We ran r²SCAN on HSE06 geometries on Siᵢ in beta-trisilicon tetranitride [P6₃/m] (charge +3, spin 1/2, about Cs symmetry, nucleus: N with 3 Si at 1.74 to 1.76 Å, 1.74 Å from the atom with the most spin) and found that its quadrupole coupling eQVzz/h of ¹⁴N is -1.69 MHz and its net spin on the atom (in its Voronoi cell) is 0.141 electrons.